compound; space group; functional; result
Zr2CuZn3; P63/mmc; r2SCAN meta-GGA; "interband ε2 (0.5 eV) 68; interband ε2 (0.75 eV) 49; interband ε2 (1 eV) 39; interband ε2 (1.25 eV) 34; interband ε2 (1.5 eV) 28; interband ε2 (2 eV) 16"
hexagonal BaSr2Au6; No. 191; r2SCAN meta-GGA; "interband ε2 (3 eV) 6.2; interband ε2 (5 eV) 4.8"
Ca2HfPt4Ge3; P-4m2; r2SCAN meta-GGA; "interband ε2 (0.5 eV) 59; interband ε2 (0.75 eV) 36; interband ε2 (1 eV) 23; interband ε2 (1.25 eV) 17; interband ε2 (1.5 eV) 17; interband ε2 (2 eV) 13"
YCu2Al; Fm-3m; r2SCAN meta-GGA; "interband ε2 (0.5 eV) 15; interband ε2 (0.75 eV) 29; interband ε2 (1 eV) 29; interband ε2 (1.25 eV) 23; interband ε2 (1.5 eV) 19; interband ε2 (2 eV) 14"
rhombohedral Ca2Al7; No. 166; r2SCAN meta-GGA; "interband ε2 (3 eV) 15; interband ε2 (5 eV) 3.4"
orthorhombic Ca2NiSn3; No. 69; r2SCAN meta-GGA; "interband ε2 (3 eV) 13; interband ε2 (5 eV) 7.1"
hexagonal Nb3PSe3; No. 176; r2SCAN meta-GGA; "interband ε2 (3 eV) 7.4; interband ε2 (5 eV) 8.6"
orthorhombic Ca2Rh2CuSi3; No. 38; r2SCAN meta-GGA; "interband ε2 (0.5 eV) 39; interband ε2 (0.75 eV) 32; interband ε2 (1 eV) 27; interband ε2 (1.25 eV) 26; interband ε2 (1.5 eV) 25; interband ε2 (2 eV) 17"
orthorhombic La3NiRh2In2Sn; No. 38; r2SCAN meta-GGA; "interband ε2 (3 eV) 13; interband ε2 (5 eV) 7.9"
monoclinic ZrSiP2; No. 6; r2SCAN meta-GGA; "interband ε2 (0.5 eV) 18; interband ε2 (0.75 eV) 16; interband ε2 (1 eV) 15; interband ε2 (1.25 eV) 16; interband ε2 (1.5 eV) 20; interband ε2 (2 eV) 12"
rhombohedral Sr2LaPt9; No. 166; r2SCAN meta-GGA; "interband ε2 (3 eV) 13; interband ε2 (5 eV) 6.4"
tetragonal BaCaMg2Pd; No. 123; r2SCAN meta-GGA; "interband ε2 (3 eV) 7.6; interband ε2 (5 eV) 3.5"
hexagonal Mg3PtIn3Ge2; No. 189; r2SCAN meta-GGA; "interband ε2 (0.5 eV) 3.9; interband ε2 (0.75 eV) 12; interband ε2 (1 eV) 30; interband ε2 (1.25 eV) 35; interband ε2 (1.5 eV) 35; interband ε2 (2 eV) 34"
orthorhombic ZrVB3; No. 63; r2SCAN meta-GGA; "interband ε2 (0.5 eV) 64; interband ε2 (0.75 eV) 44; interband ε2 (1 eV) 36; interband ε2 (1.25 eV) 31; interband ε2 (1.5 eV) 27; interband ε2 (2 eV) 21"
δ-Ti3Hg; No. 221; r2SCAN meta-GGA; "interband ε2 (0.5 eV) 46; interband ε2 (0.75 eV) 37; interband ε2 (1 eV) 28; interband ε2 (1.25 eV) 26; interband ε2 (1.5 eV) 31; interband ε2 (2 eV) 20"
Ca3Pd2Sb4; C2/m; r2SCAN+rVV10; "interband ε2 (3 eV) 11; interband ε2 (5 eV) 7.7"
Mg6RhIn2; P-62m; r2SCAN meta-GGA; "interband ε2 (0.5 eV) 97; interband ε2 (0.75 eV) 70; interband ε2 (1 eV) 46; interband ε2 (1.25 eV) 25; interband ε2 (1.5 eV) 31; interband ε2 (2 eV) 23"
tetragonal CaPt2Si2; No. 139; r2SCAN meta-GGA; "interband ε2 (0.5 eV) 41; interband ε2 (0.75 eV) 35; interband ε2 (1 eV) 26; interband ε2 (1.25 eV) 24; interband ε2 (1.5 eV) 23; interband ε2 (2 eV) 17"
tetragonal Ba2GaAl4Si3; No. 115; r2SCAN meta-GGA; "interband ε2 (0.5 eV) 32; interband ε2 (0.75 eV) 29; interband ε2 (1 eV) 24; interband ε2 (1.25 eV) 20; interband ε2 (1.5 eV) 17; interband ε2 (2 eV) 21"
tetragonal BaCu5AuP2; No. 123; r2SCAN meta-GGA; "interband ε2 (3 eV) 9.6; interband ε2 (5 eV) 5.9"
tetragonal ScAg2Zn; No. 119; r2SCAN meta-GGA; "interband ε2 (3 eV) 9.0; interband ε2 (5 eV) 8.0"
cubic BaPtAs; -; r2SCAN+rVV10; "interband ε2 (3 eV) 11; interband ε2 (5 eV) 5.7"
orthorhombic BaSrAu3; No. 63; r2SCAN meta-GGA; "interband ε2 (0.5 eV) 44; interband ε2 (0.75 eV) 23; interband ε2 (1 eV) 13; interband ε2 (1.25 eV) 14; interband ε2 (1.5 eV) 17; interband ε2 (2 eV) 10"
cubic BaAu4Bi; No. 216; r2SCAN meta-GGA; "interband ε2 (0.5 eV) 4.8; interband ε2 (0.75 eV) 27; interband ε2 (1 eV) 16; interband ε2 (1.25 eV) 38; interband ε2 (1.5 eV) 34; interband ε2 (2 eV) 26"